- 4H-SiC (P63mc) at a substitutional Mn doping level of 7.6×10²⁰/cm³ (1.56% of Si lattice sites), uncharged dopants in a regular array, each on a quasi-cubic site next to 4 carbon atoms, r2SCAN lattice as before doping, 3m symmetry at the dopant, SOC ignored: TASK on r2SCAN geometries (remark: not checked against measurements; another form is close in energy, and other methods may prefer it) mean energy of the second-lowest minority-spin Mn d level in the conduction band (above the valence band edge) 3.99 eV, bottom of the second-lowest minority-spin Mn d level in the conduction band (above the valence band edge) 3.78 eV, top of the second-lowest minority-spin Mn d level in the conduction band (above the valence band edge) 4.28 eV, filling of the second-lowest minority-spin Mn d level in the conduction band 0.0 %, share on Mn of the second-lowest minority-spin Mn d level in the conduction band 41 %